Simulation summary

| compound | space group | system | theory | remark | result |
|---|---|---|---|---|---|
| CuTl5 | P4/mmm | on the lattice of CuIn5 | DFT-PBEsol | doubtful | density of states within about 0.2 eV of the Fermi level 0.399 states/eV per atom |
| AlSe2 | P-3m1, no. 164 | - | DFT (LDA) | - | density of states within about 0.2 eV of the Fermi level 0.660 states/eV per atom; mean Fermi velocity 5.313 10⁵ m/s |
| GaNb6Pd | Pm-3, no. 200 | - | DFT-r2SCAN | - | density of states within about 0.2 eV of the Fermi level 1.463 states/eV per atom |
| NbO4Sr2 | I4/mmm, no. 139 | - | DFT-r2SCAN | - | density of states within about 0.2 eV of the Fermi level 0.411 states/eV per atom |